{"compound": "LaWFe", "space_group": "Imma", "method": "DFT (PBEsol)", "average volume per atom [A^3/atom]": 18.1}
{"compound": "Ca2GeSiN4", "space_group": "I-4", "method": "optPBE-vdW", "calculated band gap [eV]": 3.62}
{"compound": "Mg2LaSmCu4", "space_group": "P-3m1", "system": "2/2 SL", "method": "SevenNet-0 (machine-learned potential)", "enthalpy of formation [eV per atom]": -0.20}
{"compound": "Nb2CrRh", "space_group": "P4/mmm", "method": "r2SCAN-L", "DOS near E_F (about ±0.4 eV) [states/eV per atom]": 0.809}
{"compound": "Ce2AgAuGe2", "space_group": "P3m1", "system": "1/1 SL", "method": "PET-OMat-S (machine-learned potential)", "enthalpy of formation [eV per atom]": -0.63}
{"compound": "InCrFBr2", "space_group": "P4/mmm", "method": "hybrid DFT (HSE06)", "highest spin magnetic moment among all atomic sites [Bohr magnetons]": 3.696}
{"compound": "Pt2Pd2Ni2AlGa", "space_group": "Pmmm", "system": "1 + 1 superlattice", "method": "DFT (LDA)", "DOS near E_F (about ±0.4 eV) [states/eV per atom]": 0.914, "spin polarization near the Fermi level [%]": -8.75, "highest spin magnetic moment among all atomic sites [Bohr magnetons]": 0.171}
{"compound": "bcc Ta", "method": "DFT (r2SCAN)", "DOS near E_F (about ±0.4 eV) [states/eV per atom]": 1.291}